Calculated properties

Mn incorporated on the Si sublattice (Mn_{Si}) in hexagonal Ti3SiC2 (space group P63/mmc) was studied in RPBE on r²SCAN geometries (remark: not checked against measurements), where its defect formation energy of dissolved Mn, chemical potentials fixed by bulk Mn and bulk Si equals 1.40 eV.